CH2CCHC on the Ni/Si-terminated NiSi(010) surface (b < a < c setting) by rev-vdW-DF2 -> d_min(C–Si), adsorbate C to surface Si 1.90 Å, d_min(C–Ni), adsorbate C to surface Ni 2.09 Å, length of the longest C-C bond within the adsorbed species 1.48 Å, length of the longest C-H bond within the adsorbed species 1.10 Å
gas-phase cleavage of the parent ion POCl3⁺ into the fragment ion PCl3⁺ and atomic O by ωB97M-V//ωB97X-D3(BJ) (remark: not checked against measurements) -> dissociation energy D_0 3.96 eV
isolated slab with 5 metal-atom layers built from bulk P21/c Hf0.5Zr0.5O2 in the (111) orientation, layer-by-layer Hf/Zr alternation, 2 O-to-NH substitution(s) per surface in a 49 Å² cell by one-shot HSE06 on r2SCAN+rVV10 orbitals and geometries (remark: not checked against measurements; sensitive to the arrangement of H; the k-mesh can miss a band edge) -> Eea relative to the bulk conduction-band edge (mean of both sides) 1.60 eV
an adlayer of chd on Ru/Si-terminated CsCl-type RuSi(110), 0.97 nm² cell, chd: 1,3-cyclohexadiene by RPBE//rev-vdW-DF2 (remark: not checked against measurements) -> average chemisorption or physisorption energy per adsorbate at 1.0 per nm², negative if bound -0.05 eV, average chemisorption or physisorption energy per adsorbate at 2.1 per nm², negative if bound 0.30 eV, average chemisorption or physisorption energy per adsorbate at 3.1 per nm², negative if bound 0.81 eV
diamond cubic silicon, Au at a substitutional site complexed with interstitial C, charge 0, spin 3/2, about Cs symmetry, nucleus: Si with 4 Si at 2.32 to 2.36 Å, 3.31 Å from the atom with the most spin, mean of 2 alike by DD-PBE0 on HSE06 geometries (remark: a state with opposed spins is lower; the ground state is unsure) -> net unpaired spin inside the atomic Voronoi polyhedron 0.053 electrons
surface reaction C2H5* → CH3CH* + H* on the Ni-terminated δ-Ni2Si(100) surface (axes b < a < c) by RPBE//rev-vdW-DF2 (remark: not checked against measurements) -> reaction energy at infinite separation of the adsorbed species 0.39 eV
gaseous GaH⁻, doublet, anion of: gallium monohydride by ωB97X-D3(BJ) (remark: more diffuse functions might bind the anion more) -> Ga-H internuclear distance 1.710 Å
H at an interstitial site in amorphous In-Ga-Zn oxide (In:Ga:Zn = 10:1:1 at. ratio), S3 (177-atom structural model) by r²SCAN (remark: a learned potential made the glass; the activation energy is too high, to judge by measurements) -> long-range diffusion barrier relative to the most stable site, q = +1 1.32 eV
amorphous InGaZnO4 with a low mass density of 5.53 g cm⁻³, In atom (with a share of the trapped electrons; neighbours O at 2.17, 2.23, 2.29 and 2.30 Å; nearest metal Zn at 3.01 Å; 4.04 Å from the defect) at interstitial H (charge -1; as a hydroxyl; nearest metals Ga at 2.3 Å, Zn at 2.4 Å, Zn at 2.7 Å, Ga at 2.8 Å and In at 2.9 Å) by r2SCAN ΔSCF (remark: not checked against measurements; a learned potential made the glass; metals trap two of the electrons, and in HSE06 such forms are almost never as stable as charge +1; without the cell's charged background, about 0.2 eV higher per unit of positive charge) -> core-electron binding energy shift ΔCEBE of In 3d from the In mean in the defect-free film -0.21 eV
Ga(NH2)2⁺ formation from gas-phase GaCl(NH2)2 (e⁻ + GaCl(NH2)2 → Ga(NH2)2⁺ + Cl + 2e⁻) by r2SCAN-D4//ωB97X-D3(BJ) (remark: not checked against measurements) -> 0 K thermochemical threshold energy 11.24 eV
interstitial hydrogen near the interface between amorphous Al2O3 and the underlying amorphous InGaZn4O7, amorphous InGaZn4O7 layer, 6.9 Å away from interface 2, bonded to 1 oxygen when the charge is +1, and to 1 indium and 1 zinc when it is -1 by TASK (remark: one site in one model; shallow levels aren't counted; includes a wider rearrangement of the stack) -> equilibrium charge state for EF = E_VBM of a-InGaZn4O7 1 e, stable defect charge for the Fermi level at the bottom of the conduction band of amorphous InGaZn4O7 -1 e
Ru(0001) with one hcp-bound O atom per four top-layer Ru atoms (2×2 periodicity), surface Ru atom (bonded to 2 O and 9 Ru, and to Ti of the adsorbate; 1.3 Å below the adsorbate-free surface's top heavy atom) beside reacted TiCl4 (split into Cl3Ti (on O and Ru) and Cl (on Ru)), 0.99 nm⁻² coverage by r2SCAN ΔSCF on r2SCAN+rVV10 geometries (remark: its lab check passed, but had no case like this; other products may be lower) -> EB(Ru 3d5/2) (EF = 0, calibrated to one experimental line) 279.91 eV, Ru 3d5/2 chemical shift referenced to the substrate's own Ru 3d5/2 line -0.08 eV, Ru 3d5/2 initial-state shift vs. the substrate line -0.03 eV, Ru 3d5/2 core-level shift from the substrate line (final-state part only) -0.05 eV
Al1 Pd1 in #198 by r2SCAN + Boltzmann transport with electron-phonon scattering (remark: this method missed its lab check on Hall coefficients for a constant mean free path) -> ordinary Hall coefficient R0 in the weak-field limit at 295 K (negative for electron-like carriers) 0.893 ×10⁻¹⁰ m³/C, lattice-scattering-limited Hall mobility at 295 K 6.8 cm²/Vs
wurtzite Al0.67Sc0.33N with B on 16.7% of the cation sites, (0001) film at +2% biaxial strain, one quasi-random Al24Sc16B8N48 cell by r2SCAN+rVV10 -> mean in-plane Born effective charge of Al (plane normal to c) 2.66 e, average Born effective charge of Al, ∥ c 2.82 e, mean in-plane Born effective charge of Sc (plane normal to c) 3.17 e, average Born effective charge of Sc, ∥ c 3.49 e, mean in-plane Born effective charge of B (plane normal to c) 2.45 e, average Born effective charge of B, ∥ c 2.31 e
the reaction AlI3* → AlI2* + I* on Al-terminated θ-CuAl2(001) precovered with 21.9 Cu per nm², 1.46 nm² cell by r2SCAN+rVV10//rev-vdW-DF2 (remark: the same calculation in rev-vdW-DF2 missed its lab check on clean surfaces' barriers; the layer has a lower arrangement that the search missed; the surface itself rearranges; the layer rearranges into a lower form than its reference; the layer is metastable; no saddle was found on the path; a reactant or product has no intact minimum; further bonds break past the saddle) -> apparent barrier along the proposed path, referenced to the gas-phase reactant -3.90 eV
Si–N bond cleavage in SiF3-NH2 (silicon nitride cluster model) via acid hydrolysis with aqueous H3O⁺, plus 3 explicit H2O, etchant conc. 1 M, proceeding associatively by DLPNO-CCSD(T)/CBS//B3LYP-D4 plus ωB97M-V/SMD solvation (remark: this method missed its lab check; in ωB97M-V/SMD it lies below a neighboring minimum, so is no barrier from that side; probably too high, as the hydronium must stay beside the bond) -> ΔG‡(TS2, H transfer) measured from the separated reactants at 25 °C 39.8 kJ mol⁻¹
AlHI2 adsorbed on Al/Sc-terminated Al3Sc(111) by r2SCAN+rVV10//rev-vdW-DF2 (remark: the same calculation in rev-vdW-DF2 missed its lab check; some starts fell apart, so it may be short-lived) -> E_ads (negative if bound) -2.29 eV, formation energy (reference species: Al(s), HI(g), H2(g)) -3.74 eV
hydrogenated amorphous SiCN with 39 atomic percent hydrogen (simulated as Si36N22C28H54), reaction Si-H + NH3 → Si-NH2 + H2 of one molecule with one Si-H bond, one representative scissile bond of 1.49 Å, first coordination shells: 2 H and 2 C around the attacked Si, 1 Si around the leaving H by r2SCAN+rVV10 (remark: this method missed its lab check on reaction energies; the glass is a bond-switching model; includes a lasting rearrangement of the glass) -> ΔEr (free gas + empty glass → reacted glass + free gaseous byproduct, < 0 if favorable) -0.41 eV
beta-gallium(III) oxide, As substituting for O, O sublattice position coordinated by 3 Ga atoms, mean separation 1.91 Å, total spin magnetization 1 μB (charge state +2), 0 μB (charge state +1), metastable state of the +1 defect by HSE06 + one-dimensional multiphonon theory (remark: one charge is never the lowest (negative U); other routes probably dominate; depends on where the coupling is taken; such values missed their lab check badly, and real capture can be far faster) -> σn (direct multiphonon, 300 K, q = +2) 1.2e-16 cm², σn (direct multiphonon, 150 K, q = +2) 6.5e-17 cm², σn (direct multiphonon, 450 K, q = +2) 2.1e-16 cm², Cn (300 K, direct multiphonon capture, defect charge q = +2 before capture) 2.6e-09 cm³/s, local Arrhenius activation energy of the electron-capture cross-section σn at about 300 K, trap charge +2 before capture 0.04 eV
aqueous conversion of [SnCl(H2O)3]⁺ (seesaw, singlet) to [SnCl(H2O)4]⁺ (square pyramidal, singlet), water in the balanced reaction taken as liquid by LC-ωPBE-D3(BJ)/SMD//B3LYP-D4 with no outer waters (remark: not checked against measurements) -> standard Gibbs energy change at 25 °C 15.8 kJ mol⁻¹
CH3NCH* dissociation into CH3N* + CH* on the silicon-terminated (210) surface of HfSi (b < c < a setting) by harmonic transition-state theory on r2SCAN+rVV10//rev-vdW-DF2 (remark: the same calculation in rev-vdW-DF2 missed its lab check on barriers) -> log10 of the forward rate constant in s⁻¹ at 200 °C 3.0, log10 of the forward rate constant in s⁻¹ at 300 °C 4.8, log10 of the forward rate constant in s⁻¹ at 400 °C 6.1, log10 of the reverse rate constant in s⁻¹ at 300 °C, per site at unit coverages -5.4
initially bare Al(110), after adsorbing 17.8 Cl per nm², reaction HCl(g) → Cl(surface) + 1/2 H2(g), 0.90 nm² cell by r2SCAN+rVV10 (remark: this method missed its lab check; a rebuilt layer, which a real surface needn't reach) -> avg. reaction energy, zero to current coverage -1.40 eV
β-Si3N4(0001) with NH2 and NH coverages of 6.0 and 6.0 nm⁻², band of the bend of NH bonded to Hf and Si (mixed with the symmetric N-C stretch of CH3 bonded to N; one mode per cell) at the reacting site after the step N-H* + Hf(NMe2)4 → N-Hf(NMe2)3* + HNMe2, supercell cross-section 1.5 nm² by rev-vdW-DF2 (remark: not checked against measurements; the product may have lower forms) -> absolute IR intensity A per cell (E-field perpendicular to the surface) 140 km/mol
Ge–Sn bond oxidation in Ge(OH)3-SnH3 (GeSn cluster model) by aqueous H2O2, microsolvated by 3 additional H2O, c(etchant) = 1 mol/L, oxidation in multiple steps by LC-ωPBE-D3(BJ)/SMD//B3LYP-D4 (remark: this method missed its lab check) -> ΔG(separated reactants → reactant complex) at 25 °C 24.0 kJ mol⁻¹, ΔG_TS1 vs. isolated reactants (Ge–O bond making plus 3 H transfers, T = 25 °C) 94.6 kJ mol⁻¹, relative Gibbs energy of the intermediate adduct (25 °C, separated reactants taken as zero) 51.9 kJ mol⁻¹, Gibbs energy of the second transition state relative to the separated reactants (Sn-O forms, Ge-Sn breaks, O-O breaks and 2 H transfers, 25 °C) 153.0 kJ/mol, Gibbs free energy change from the separated reactants to the product complex at 25 °C -341.3 kJ mol⁻¹